InScS₃ (No. 11)
functional: rVV10
average electron effective mass: 0.83 mₑ

Sc4SbBi3 (P2/c)
functional: r2SCAN
length of lattice vector a: 7.327 Å
b: 8.445 Å
c-axis lattice parameter: 7.325 Å
lattice angle β of the conventional cell: 109.5 deg

AuPd₃Ca₂Si₄ (No. 115), neutral palladium vacancy (site 3 of 3), 40-atom cell, from the pure elements
functional: LDA
remark: doubtful: it includes the strain energy of another functional's geometry
E_f: 1.94 eV

LiRaAgAs2 (I-4m2), neutral Ag-on-Li antisite, 25-atom cell, from the pure elements
functional: PET-MAD-S 1.6 (machine-learned potential)
E_f: 1.33 eV